DFT results

With DFT (PBE), we obtain for the neutral point defect O_i in Bi-I (32-atom supercell) a density of states within about 0.4 eV of the Fermi level of 0.273 states/eV per atom.

With rSCAN, we obtain for hexagonal-diamond Ge (remark: doubtful: the gap is so narrow that the bands may be crossed or inverted) a theoretical band gap of 0.07 eV.

Calculations on BiSb3Se3Te3 [Cm, #8] with PBE+D3(BJ) yield a lattice constant a of 19.58 Å, a lattice constant b of 4.182 Å, a lattice constant c of 7.233 Å, a density of 6.751 g/cm³, a mean distance to the nearest neighbour of 2.887 Å and a β of the conventional cell of 97.41 °.

Calculations on the point defect Ca_Na (site 2 of 3) in Na2TaO3 [C2/m, #12] (1-in-12 replacement) with DFT (r2SCAN) yield a substitution energy of -0.21 eV.

With DFT (PBEsol), we obtain for chalcopyrite AgGaS2(110) surface (slab thickness = 10.0 Å) an electron affinity of 4.39 eV.

Calculations on ordered AlP0.5As0.5(11-20) surface [R3m, #160] (slab thickness = 6.0 Å) with HSE03 yield a theoretical band gap of 0.81 eV.

With rVV10, we obtain for ordered W0.5Mo0.5Te2 [Pmma, #51] a theoretical band gap of 0.75 eV.

With DFT (PBEsol), we obtain for CoAgSi4(11-20) surface [R-3m, #166] (slab thickness = 7.6 Å) a work function of 4.81 eV.